| crystal | symmetry | functional | remark | formation enthalpy [eV atom⁻¹] | measured |
|---|---|---|---|---|---|
| YSc3BN5 | Imm2 | DFT-r2SCAN | - | -1.32 | - |
| Nb₃Ta₂Mo₂ | R3̄m | DFT-HSE06 | - | -0.12 | - |
| MnFePtNi5 | Amm2 | DFT-PBEsol | - | -0.13 | - |
| Sc₂ZrO | P6₃/mmc | MACE-MPA-0 (machine-learned potential) | - | -1.54 | - |
| V₂Ni₅Pd₅ | Pmmm | DFT-PBEsol | - | -0.16 | - |
| Sc₃In₅ | Cmmm | BEEF-vdW | - | -0.33 | - |
| CaCdZnSi₂ | I4̄m2 | MACE-MPA-0 (machine-learned potential) | - | -0.20 | - |
| AgZn₅ | Cmmm | RPA@r²SCAN | - | 0.00 | - |
| CdSnF₆ | R3̄ | optB86b-vdW | doubtful: it includes the strain energy of another functional's geometry | -2.46 | - |
| TiMnTe₈ | P422 | DFT (LDA) | doubtful: it includes the strain energy of another functional's geometry | -0.08 | - |
| YGe₃ | I4/mmm | DFT-HSE06 | - | -0.38 | - |
| MgZn₆Te₇ | R3m | DFT-PBEsol | - | -0.45 | - |
| Mg₆FeS₆O₂ | I4/mmm | DFT-HSE06 | - | -1.39 | - |
| Cd₂SnSe₃ | P3̄m1 | DFT-PBEsol | - | -0.47 | - |
| BaIrSnO₆ | P312 | DFT-r2SCAN | - | -1.69 | - |
| Zr₂N₂Te | P3̄m1 | DFT-r2SCAN | - | -1.69 | - |
| CaY₂Pt₃ | P4/mmm | RPA@r²SCAN | - | -1.14 | - |
| PuOs₂Ge₂ | I4/mmm | PET-OMat-S (machine-learned potential) | - | -0.23 | - |
| SmCoGa | P4/nmm | DFT-PBEsol | - | -0.37 | - |
| AuCuAs2O2Se2 | P-4m2 | WC | doubtful: it includes the strain energy of another functional's geometry | -0.28 | - |
| W₅Cu | P4/mmm | DFT-r2SCAN | - | 0.22 | - |
| calcium metaantimonate (CaSb₂O₆) | P4/mmm | DFT-r2SCAN | - | -1.98 | - |
| VS | Fm-3m | SevenNet-0 (machine-learned potential) | not the ground state | -0.58 | VS (phase not stated): formation enthalpy -45 kcal/mol (298 K) |
| Mg₂ScNi₉ | R3̄m | MACE-MPA-0 (machine-learned potential) | - | -0.25 | - |
| Hf₃Sn | Cmcm | DFT-HSE06 | doubtful: it includes the strain energy of another functional's geometry | -0.25 | - |
| K2PdCd2Cl8 | C2/m | DFT (LDA) | doubtful: it includes the strain energy of another functional's geometry | -1.50 | - |
| Sn4GeSe5 | I4 | DFT-r2SCAN | - | -0.35 | - |
| Cd₄SnSTe₄ | R3̄m | DFT-r2SCAN | - | -0.41 | - |
| ZrPdSi | P6₃mc | DFT-HSE06 | doubtful: it includes the strain energy of another functional's geometry | -1.03 | - |
| Sr₃Cr₂S₈ | R3̄m | DFT-r2SCAN | - | -1.31 | - |
| Ca₂MgRu₂ | Immm | DFT (LDA) | doubtful: it includes the strain energy of another functional's geometry | 0.04 | - |
| Ba₂BiAsO₂Te₃ | Cm | MACE-MPA-0 (machine-learned potential) | - | -1.40 | - |